Simulation summary

Task: estimate the DFT-r2SCAN result for VPrGe3 [P63/mmc, hexagonal].
Answer: real part of the dielectric function at 633 nm 19 and imaginary part of the dielectric constant at a wavelength of 633 nm 31